Computed values

## CsPd2F5 (space group Imma)
DFT (PBE) results
distance from Cs to its farthest first-shell neighbor: 3.340 Å

## CsO (space group Immm, #71), +1% isotropic strain within the (100) plane
DFT (PBEsol) results
distance from Cs to its farthest first-shell neighbor: 3.119 Å
strain perpendicular to the (100) plane: -0.828 %

## CsHgSbSe3 (space group Cmc21), -2% biaxial strain in the (100) plane
DFT-LDA results
distance from Cs to its farthest first-shell neighbor: 3.748 Å
strain perpendicular to the (100) plane: 1.312 %

## Cs2PbO3 (space group Cmc21), at 4 GPa
DFT (PBEsol) results
distance from Cs to its farthest first-shell neighbor: 3.254 Å
dilatation ΔV/V: -7.688 %

## Br₃Cs₂I₃Sn₂ (space group Cmmm, #65), under uniaxial strain of -1.5% in the [100] direction
DFT (PBEsol) results
distance from Cs to its farthest first-shell neighbor: 4.896 Å
avg. transverse strain ε_T: 0.180 %

## Cl₈CsRb (space group Pc, #7)
DFT (PBE) results
distance from Cs to its farthest first-shell neighbor: 4.382 Å

## Au₂CsGe₈Rb₅ (space group Pmm2, #25), -1.6% isotropic strain within the (001) plane
DFT (PBEsol) results
distance from Cs to its farthest first-shell neighbor: 3.953 Å
strain perpendicular to the (001) plane: 0.407 %

## Br₃CsCu₂ (space group Cmcm, #63), -3.6% isotropic strain within the (001) plane
DFT (PBE) results
distance from Cs to its farthest first-shell neighbor: 3.817 Å
strain perpendicular to the (001) plane: 3.387 %

## ClCsO₃ (space group Pnma, #62), +3.6% isotropic strain within the (001) plane
r2SCAN meta-GGA results
distance from Cs to its farthest first-shell neighbor: 3.436 Å

## AlCsSeTe (space group Fmmm, #69), under uniaxial strain of -1.5% in the [010] direction
DFT (PBE) results
distance from Cs to its farthest first-shell neighbor: 3.907 Å
avg. transverse strain ε_T: 0.344 %

## CsLuO₆Ti₂ (space group Amm2, #38), at 6 GPa
r2SCAN meta-GGA results
distance from Cs to its farthest first-shell neighbor: 3.031 Å
dilatation ΔV/V: -5.215 %

## Cs₂MnS₂ (space group Ibam, #72), under uniaxial strain of +0.75% in the [001] direction
DFT (PBEsol) results
distance from Cs to its farthest first-shell neighbor: 3.995 Å
avg. transverse strain ε_T: -0.197 %